Simulation summary

We ran PET-OMAD-S (machine-learned potential) on WC-type ZrS in P-6m2 (+2% biaxial strain in the (10-10) plane) and found that its minimum optical phonon frequency ω$_{min}$ at the Γ point (imaginary modes negative) is 299.7 cm-1.

We ran DFT (PBEsol) on orthorhombic Cu$_4$BaAs$_2$ in #65 (ε$_{biax}$ = +2.4% in the (100) plane) and found that its minimum optical phonon frequency ω$_{min}$ at the Γ point (imaginary modes negative) is 22.52 cm-1.

When monoclinic PbZn$_2$SrTeSe$_3$ in #6 is calculated with PET-OMAD-S (machine-learned potential), the minimum optical phonon frequency ω$_{min}$ at the Γ point (imaginary modes negative) is 40.04 cm-1.

When monoclinic GaIn$_3$Sc$_2$N$_6$ in #12 is calculated with PET-OMAD-S (machine-learned potential), the minimum optical phonon frequency ω$_{min}$ at the Γ point (imaginary modes negative) is 107.1 cm-1.